- Co$_{2}$C (dicobalt carbide) (space group #58): DFT (LDA) N(E) within ~0.2 eV of E$_{F}$ 0.881 states/eV per atom